{"formula": "Rb2PdTe2", "sg": "Immm", "xc": "DD-r2SCANH", "calculated VBM–CBM gap [eV]": 1.46}
{"formula": "CuInO2", "sg": "R-3m", "case": "on the lattice of CuTlO2", "xc": "HISS", "calculated VBM–CBM gap [eV]": 2.28}